## monoclinic Cd3MgSe4 (space group #8)
optB88-vdW results
remark: doubtful: it includes the strain energy of another functional's geometry
mixing energy relative to CdSe and MgSe in the P63mc structure: 2.253 meV/atom

## Mg3CdSe4 (space group Cm)
optB88-vdW results
remark: doubtful: it includes the strain energy of another functional's geometry
mixing energy relative to CdSe and MgSe in the P63mc structure: 1.991 meV/atom

## orthorhombic Cd2MgSe3 (space group #36)
HSE06 results
remark: doubtful: it includes the strain energy of another functional's geometry
mixing energy relative to CdSe and MgSe in the P63mc structure: 0.801 meV/atom